Computed values

With r²SCAN, we obtain for a neutral nickel-on-silicon antisite (next to 1 Ni, 3 Si and 3 Ti) in TiNiSi4 (#12) (simulation box of 36 atoms) an average DOS within approximately ±0.4 eV of the Fermi level of 0.350 states/eV per atom. With r2SCAN+SOC, we obtain for the (100) surface of WRh2Cu (I4/mmm) (9.6 Å film) an E_surf of 2.83 J m⁻². With r²SCAN, we obtain for a neutral C interstitial in IrPd3Ni4Si8 (Cm) (32-atom cell) a max. displacement of host atoms of 0.259 angstrom. Calculations on a neutral calcium-on-yttrium antisite in Ba2CaYTe4 (#10) (supercell size: 32 atoms, reference: pure elements) with HSE06 (remark: doubtful: it includes the strain energy of another functional's geometry) yield a defect formation energy of -0.65 eV. With PBEsol, we obtain for W2PtPd3 (Pmm2) an E_f of -0.20 eV/atom. Calculations on a neutral Se vacancy in a sheet of Nb3Se2 (45-atom cell) with HSE06 yield a work function of 4.01 eV. With mBJ, we obtain for Ag2Ga2SeTe3 (#5) an electron effective mass m* of 0.14 m₀. With rVV10, we obtain for Ta3W3S6SbTe5 (#8) (pair in the middle configuration) an average DOS within approximately ±0.4 eV of the Fermi level of 0.375 states/eV per atom. With r²SCAN, we obtain for CaCr2B6 (Immm) an average DOS within approximately ±0.4 eV of the Fermi level of 0.415 states/eV per atom. With LDA, we obtain for Bi2Sb2SeTe5 (P2/m) a mean atomic volume of 30.6 Å³ per atom. Calculations on a (110) surface slab of TiRu2Si (about 15 Å thick, with tin in place of the outermost silicon) with HSE06 yield a work function of 4.27 eV. With optB88-vdW, we obtain for the (11-20) surface plane of V2ZnN (#166) (8.6 Å thick film) an average DOS within approximately ±0.2 eV of the Fermi level of 0.724 states/eV per atom. With r2SCAN+D3(BJ)-ATM, we obtain for the (100) surface of MgHf4N5 (I4/m) (10.6 Å film) (remark: doubtful: it includes the strain energy of another functional's geometry) an E_surf of 2.53 J m⁻². Calculations on RbAmO2F2 (#166) with HSE12s yield a magnetic moment per atom of 0.67 μB/atom. With PET-MAD-S 1.6 (machine-learned potential), we obtain for a neutral ruthenium-on-molybdenum antisite in Nb2MoRu (#123) (supercell size: 32 atoms, reference: pure elements) a defect formation energy of -0.28 eV. With HSEsol, we obtain for zinc on the silver site (6-fold site) in YAg5 (#216) (1-in-20 replacement) an average DOS within approximately ±0.4 eV of the Fermi level of 0.410 states/eV per atom.